First-principles data

compound, method, remark, result
intragranular diffusion of C in bulk Mo, RPBE+D4, the same calculation in r2SCAN missed its lab check, E_m of interstitial C 1.30 eV
C grain-boundary diffusion in fcc Au along the Σ5 (310)[001] symmetric tilt boundary, PBEsol, the same calculation in r2SCAN missed its lab check, diffusion barrier of interstitial C along [001] 0.47 eV; diffusion barrier of interstitial C along [1-30] 0.62 eV
C diffusion along the Σ9 (221)[1-10] symmetric tilt grain boundary in fcc Cu, PBEsol, the same calculation in r2SCAN missed its lab check, diffusion barrier of interstitial C along [1-10] 0.37 eV; diffusion barrier of interstitial C along [11-4] 1.24 eV